When CsScTe2 [Ama2, #40] is calculated with HSE06, the theoretical Eg is 2.32 eV.
When Ni5Sb [Cmmm, #65] is calculated with r2SCAN, the volume per atom is 11.8 Å³/atom.
When W3Fe [Cmmm, #65] is calculated with r2SCAN, the volume per atom is 15.0 Å³/atom.
When CsCu2Cl2I [P2_1/m, #11] is calculated with HSE06, the theoretical lowest direct bandgap is 3.481 eV.
We ran r2SCAN on ScCuO2 [P-42_1m, #113] and found that its min. optical phonon freq. at Γ (imag. as negative) is -32.47 cm-1.
When MnGeF6 [P-1, #2] is calculated with HISS, the theoretical Eg is 6.45 eV.
When Sr2EuAl [P4mm] is calculated with SevenNet-0 (machine-learned potential), the elastic stiffness constant C44 is 8.07 GPa, the Poisson's ratio (Voigt–Reuss–Hill average) is 0.311, the polycrystalline longitudinal sound velocity is 2.752 km/s, the shear sound speed (polycrystalline) is 1.442 km/s and the elastic Debye temperature θD is 139.7 K.
When Pd2AuSn2 [P3m1, #156] is calculated with r2SCAN-L, the mean density of states in a window of roughly ±0.2 eV centred on EF is 0.320 states/eV per atom.
We ran LDA on PdNi2Ge4 [R-3m, #166] and found that its volume per atom is 14.8 Å³/atom.
When ordered LaCuGe0.5Si0.5 [P4mm, #99] is calculated with r2SCAN, the density is 6.510 g/cm³, the mean distance to the closest neighbouring atom is 2.700 Å, the lattice parameter a is 4.340 Å, the unit-cell edge length c is 6.848 Å and the mean bond length between the Cu site and its 4 nearest neighbours is 2.570 Å.
We ran HSE06 on VZrCN [R3m, #160] and found that its ΔHf is -1.04 eV per atom.
We ran PET-MAD-S 1.6 (machine-learned potential) on SrLaAg2Sb2 [P-3m1, #164] and found that its volume per atom is 27.8 Å³/atom.
We ran HSE06 on Rb2MgCdF6 [Fm-3m] (+2.25% biaxial strain in the (001) plane) and found that its theoretical Eg is 7.20 eV.
When Ag3Y6Al2In [Immm] (on the lattice of Mg3Y6Al2In) is calculated with HSE12s, the mean density of states in a window of roughly ±0.4 eV centred on EF is 0.523 states/eV per atom.
When KGaH2 [Cmcm, #63] is calculated with PBEsol (remark: doubtful), the directional harmonic mean hole mass ⟨1/mh*⟩⁻¹ is 0.291 m₀.
When BaSrGe [F-43m] (on the lattice of BaSrSi) is calculated with HSE06, the theoretical lowest direct bandgap is 0.557 eV.
When Ir2ZnGe [P4/mmm, #123] is calculated with r2SCAN+SOC (remark: doubtful), the average vF is 3.151 10⁵ m/s.
We ran r2SCAN on 2H-silver and found that its min. optical phonon freq. at Γ (imag. as negative) is 64.00 cm-1.
When KNbO3 [Amm2] is calculated with WC, the theoretical Eg is 2.08 eV.
When Al5P3BiSb [R3m] is calculated with LDA+SOC, the theoretical Eg is 0.00 eV.
When Na2TlNbO4 [I-42m, #121] (-3% equibiaxial strain in (001)) is calculated with r2SCAN, the E_strain is 5.601 meV atom⁻¹ and the ⟨σ∥⟩ (tension positive) is -1.601 GPa.
When AuPSeS [P1, #1] is calculated with MS-B86bl, the electron effective mass m* is 0.35 m₀.
When HgGa4P4Se [R3m, #160] (+1.5% equibiaxial strain in (0001)) is calculated with r2SCAN+D3(BJ), the volume per atom is 21.9 Å³/atom.
When V8Pt [I4/mmm, #139] is calculated with r2SCAN, the ΔHf is -0.23 eV per atom.